monoclinic HfO2 (-111) surface after fluorination (18.3 × 10¹⁴ F atoms/cm²), surface Hf atom (bonded to 3 F and 4 O, and to O of the adsorbate; 2.7 Å below the adsorbate-free surface's top heavy atom) beside adsorbed atomic O, coverage = 0.76/nm2
functional: PBEsol ΔSCF on r²SCAN+rVV10 geometries
remark: its lab check passed, but had no case like this; the surface is metastable, as it has a lower form; a bond of the surface opens; less sure for a transition metal in a compound
hafnium 4f7/2 core-electron binding energy shift (ΔCEBE) from the same level in the substrate: 0.76 eV